r2SCAN+rVV10 run on Si₀.₅₇Zr₀.₁₇Al₀.₁₄Ti₀.₁₂O₁.₉₃ glass (remark: a learned potential made the glass) finished: mass density (ρ) = 2.907 g/cm³, modulus of elasticity in tension = 77.3 GPa, mean cationic coordination number ⟨CN⟩ = 4.41, average bond distance = 1.777 Å, formation energy = -3.12 eV per atom
r2SCAN+rVV10 run on Si₀.₈₈Mg₀.₁₂OxNy glass (N/(N+O) = 0.55) (remark: a learned potential made the glass) finished: mass density (ρ) = 2.822 g/cm³, modulus of elasticity in tension = 167 GPa, mean cationic coordination number ⟨CN⟩ = 4.08, average bond distance = 1.756 Å, formation energy = -1.85 eV per atom
r2SCAN with HSE06's shift run on Zr₀.₃₈Al₀.₃₇Y₀.₂₅OxNy glass (N/(N+O) = 0.25) (remark: a learned potential made the glass) finished: calculated Tauc gap = 3.85 eV, refractive index at a wavelength of 633 nm = 2.150
r2SCAN run on amorphous Co62B33Ni5 (remark: a learned potential made the glass) finished: mass density (ρ) = 7.981 g/cm³, average CN = 11.8, average bond distance = 2.327 Å, formation energy = -0.0215 eV per atom